Computed values

With DFT-PBE, we obtain for BO$_{4}$V (P3m1, trigonal) a crystal density of 1.69 g/cm^3, an energy above the lowest-energy combination of other phases of 31 meV atom⁻¹ and a crystal binding energy relative to isolated atoms of 6.34 eV/atom.
Calculations on K2Mn4S5 (C2/m) with DFT-r2SCAN yield a total magnetic moment per atom of 0.0 μB/atom.
Calculations on full-Heusler MnNi$_{2}$Sb with r²SCAN+rVV10 yield a total magnetic moment per atom of 1.1 μB/atom. When it is measured, the saturation moment per atom is 0.825 μB.
With DFT-PBE, we obtain for As$_{3}$BRu$_{6}$Sr (P-6m2, hexagonal) an atomic volume of 15 Å^3/atom.